{"compound": "CaAg2SnSe4", "space_group": "I-42m, #121", "method": "PET-OMAD-S (machine-learned potential)", "E_f [eV atom⁻¹]": -0.59}
{"compound": "Sn3CGe2", "space_group": "P-4m2, #115", "method": "DFT-PBEsol", "E_f [eV atom⁻¹]": 0.47}
{"compound": "MgSn3N4", "space_group": "I4/mmm", "method": "MACE-MPA-0 (machine-learned potential)", "E_f [eV atom⁻¹]": 0.15}
{"compound": "Hf5VC6", "space_group": "C2/m, #12", "method": "DFT-PBEsol", "E_f [eV atom⁻¹]": -0.87}
{"compound": "Rb2NbSeCl5", "space_group": "I4mm", "method": "DFT-PBEsol", "E_f [eV atom⁻¹]": -1.56}
{"compound": "Y2Sc2BiS3", "space_group": "Cmmm, #65", "method": "BEEF-vdW", "E_f [eV atom⁻¹]": -1.59}
{"compound": "YLiGa", "space_group": "C2/m", "method": "r2SCAN+rVV10", "E_f [eV atom⁻¹]": -0.45}
{"compound": "TaW2Al", "space_group": "Fm-3m, #225", "method": "DFT-r2SCAN", "E_f [eV atom⁻¹]": 0.13}